DFT results

- Mo2S2SeTe (space group P3m1, trigonal), substitutional Bi on the Se site (site 1 of 2), 1 out of 6: rVV10 (remark: doubtful) total spin magnetic moment of the cell 0.477 Bohr magnetons, largest atomic spin magnetic moment 0.068 Bohr magnetons
- AlCu, (11-20) film, slab thickness of about 10 Å: PBEsol work function 4.13 eV
- Sb2S2BrI (space group Pmn21): PET-OMat-S+D3(BJ) (machine-learned potential) (remark: without LO-TO splitting) highest phonon wavenumber at q = 0 (without LO–TO splitting) 314 cm⁻¹
- CuPt-ordered AlAs2Ga(11-20) slab, 4.1 Å thick film: WC (remark: doubtful: it includes the strain energy of another functional's geometry) specific surface energy 0.64 J/m2